Computed values

Crystal & Symmetry & Case & Functional & Remark & Result \\
\hline
CdCu2GeSe3Te & No. 8 & - & GW (G0W0 from HSE06) & - & computed band gap 1.05 eV \\
HfIr3Ti2 & No. 123 & - & r2SCAN & - & field gradient Vzz (Hf) -11.9 ×10²¹ V/m²; quadrupole coupling size (Hf) 974 MHz; highest NQR line (Hf) 209 MHz \\
Au4Ti & No. 87 & - & r2SCAN & - & field gradient Vzz (Au) -5.31 ×10²¹ V/m²; field gradient's asymmetry (Au) 0.18 \\
O12Pm6U & No. 148 & - & r2SCAN & 4f levels left out & formation energy with spin-orbit coupling -3.726 eV/atom \\
Mg4IrPd3 & P4/mmm & - & r2SCAN & - & field gradient Vzz (Ir) 7.81 ×10²¹ V/m²; field gradient's asymmetry (Ir) 0.00; quadrupole coupling size (Ir) 154 MHz; highest NQR line (Ir) 77.1 MHz \\
CaCuS3Y & No. 63 & p-type transport & HSE06 with spin–orbit coupling & - & Seebeck coefficient at 300 K (doping 1e+18 per cm³) 513 μV/K; Seebeck coefficient at 300 K (doping 1e+19 per cm³) 318 μV/K; Seebeck coefficient at 300 K (doping 1e+20 per cm³) 152 μV/K; Seebeck coefficient at 300 K (doping 1e+21 per cm³) 64 μV/K \\
IrRh4Sn3Sr2 & No. 115 & Mössbauer hyperfine parameters of 193Ir & r2SCAN & - & quadrupole splitting (Ir) 1.37 mm/s; field gradient Vzz (Ir) 8.85 ×10²¹ V/m²; field gradient's asymmetry (Ir) 0.00 \\
CuIrMg4 & No. 97 & - & r2SCAN & - & colour CIELAB (b*) 5; colour CIELAB (C*) 5 \\
RhIrGe2 & Pmn21 & - & r2SCAN & - & field gradient Vzz (Ir) 20.8 ×10²¹ V/m²; field gradient's asymmetry (Ir) 0.43; quadrupole coupling size (Ir) 411 MHz; highest NQR line (Ir) 212 MHz \\
AlAs0.9375P0.0625/In0.4375Al0.5625P on AlAs0.9375P0.0625(001) & - & - & HSE06 with spin–orbit coupling & - & electron barrier from the first layer into the second 0.045 eV; computed second layer's gap 2.254 eV \\
K3NpSc2Se6 & No. 12 & - & r2SCAN+rVV10 & - & other spins edge below the valence band top 1.22 eV; other spins edge above the conduction band bottom 0.14 eV \\
Cl14Co3K6 & No. 1 & - & r2SCAN+U+rVV10 & - & hole mass (along a) 4.8 m_e \\
AsBi3S6 & No. 36 & - & HSE06 with spin–orbit coupling & - & undoped carriers of each sign (600 K) 7.2e+14 per cm³ \\
Cl6CrSrTl2 & No. 2 & - & r2SCAN with spin–orbit coupling & - & orbital moments (spins along [−0.18 1 0.08], Cr) -0.009 μB \\
AlCrSi & No. 43 & - & r2SCAN with spin–orbit coupling & - & magnetic anisotropy constant 0.17 MJ/m³ \\
CaLaPtZn & Amm2 & - & r2SCAN & - & field gradient Vzz (Pt) -31.2 ×10²¹ V/m²; field gradient's asymmetry (Pt) 0.73 \\